DFT results

compound	symmetry	system	functional	work function Φ [eV]
(100) Ir₅Pt surface	Cmmm, No. 65	thickness t = 7.7 Å	vdW-DF-cx	5.56